formula, symmetry, method, formation energy [eV per atom], measured
triclinic Na3LiS2O8, "P-1, no. 2", r²SCAN+rVV10, -2.0, -
monoclinic Ta4Cu3O12, "C2/m, no. 12", r2SCAN meta-GGA, -2.4, -
Na3B4C32, P2/m, r2SCAN meta-GGA, 0.0, -
tetragonal Ga2BaTe4, "P4/nbm, no. 125", r²SCAN+rVV10, -0.9, -
monoclinic Ca3Ba2Si2N6, "C2/m, no. 12", r2SCAN meta-GGA, -1.2, -
triclinic C4H4I2, "P-1, no. 2", r²SCAN+rVV10, 0.2, -
triclinic Zr2Si2Te4Se3, "P-1, no. 2", r²SCAN+rVV10, -0.8, -
monoclinic In26WLiP26, "Cm, no. 8", r2SCAN meta-GGA, -0.3, -
CaHfS3, Pnma, r²SCAN+rVV10, -2.1, -
rhombohedral Ca3B2N4, "R-3m, no. 166", r2SCAN meta-GGA, -1.4, "Ca3B2N4 (phase not stated): formation enthalpy -1062.1 kJ/mol (298 K, oxide melt solution calorimetry)"
cubic Ag3AuSO4Te, "P213, no. 198", r2SCAN meta-GGA, -0.7, -
rhombohedral Ti4Ge2C3, "R-3m, no. 166", r2SCAN meta-GGA, -0.8, -
tetragonal Sn3In8Zn4MoP16, "P-4m2, no. 115", r2SCAN meta-GGA, -0.3, -
Na4(BH4)3Br, P2/c, r²SCAN+rVV10, -0.5, -
rhombohedral SnTi2Ag6S9, "R3, no. 146", r2SCAN meta-GGA, -0.6, -
hexagonal Pb3Gd5, "P63/mcm, no. 193", r2SCAN meta-GGA, -0.7, -